DFT results

Formula  Symmetry  Method  Result
Au2CuRhBa8  No. 10  r2SCAN  average net Bader charge per Ba atom 0.88 e; average net Bader charge per Rh atom -2.06 e; average net Bader charge per Cu atom -1.54 e; average net Bader charge per Au atom -1.74 e
C3H11ClNOP  P-1  r2SCAN+rVV10  shear modulus 5.8 GPa; Young's modulus (Y) 15.6 GPa; Poisson coefficient 0.33; mass density 1.37 g/cm^3; bulk modulus under hydrostatic loading 14.6 GPa; elastic anisotropy index Aᵁ 1.3
SnInBr3  No. 148  r2SCAN+rVV10  number of 5s electrons per indium atom in filled states 1.8; occupied In 5s band center relative to the valence band maximum -2.55 eV; number of 5p electrons per indium atom in filled states 0.9; number of 5s electrons per tin atom in filled states 1.9; occupied Sn 5s band center relative to the valence band maximum -5.31 eV; number of 5p electrons per tin atom in filled states 1.5
ZnNiCa  No. 74  r2SCAN  Fermi-level DOS projected onto Ca 3d orbitals (per eV per Ca atom) 0.53; Fermi-level DOS projected onto Ni 3d orbitals (per eV per Ni atom) 0.54; Fermi-level DOS projected onto Zn 3d orbitals (per eV per Zn atom) 0.016
TiAl2CaO6  No. 15  r2SCAN  hydrostatic pressure coefficient of the energy gap 19.3 meV/GPa; calculated change in band gap per unit volumetric strain -2.07 eV; calculated rate of change of the minimum vertical gap with the natural logarithm of volume -2.38 eV; bulk modulus under hydrostatic loading 107 GPa
Y4CPS2  P2/m  r2SCAN  interband contribution to ε2 at 0.5 eV 0.74; interband contribution to ε2 at 0.75 eV 1.1; interband contribution to ε2 at 1 eV 1.3; interband contribution to ε2 at 1.25 eV 0.59; interband contribution to ε2 at 1.5 eV 0.47; interband contribution to ε2 at 2 eV 4.6
In2PtPdLa  No. 129  r2SCAN  DOS(EF) 0.64 per eV per atom
MnTeO2  No. 166  r2SCAN+U  average net Bader charge per Mn atom 1.62 e; average net Bader charge per Te atom 0.96 e; average net Bader charge per O atom -1.29 e
Au3CuSr2Sb4  No. 115  r2SCAN+rVV10  shortest Au–Sb distance 2.64 angstrom; shortest Cu–Sb distance 2.73 angstrom; shortest Sr–Sb distance 3.51 angstrom
MgNiTiP3O12  No. 161  r2SCAN+U  Fermi-level DOS projected onto Ni 3d orbitals (per eV per Ni atom) 0.36; Fermi-level DOS projected onto Ti 3d orbitals (per eV per Ti atom) 0.004; Fermi-level DOS projected onto P 3p orbitals (per eV per P atom) 0.004; Fermi-level DOS projected onto O 2p orbitals (per eV per O atom) 0.10
NbOs3K2O12  No. 5  r2SCAN  atomic volume 14.8 Å3/atom
CsYScI6  C2  r2SCAN+rVV10  electron effective mass along a 1.5 m₀; me*[010] 15 m₀; effective mass of electrons along the ab-plane normal 40 m₀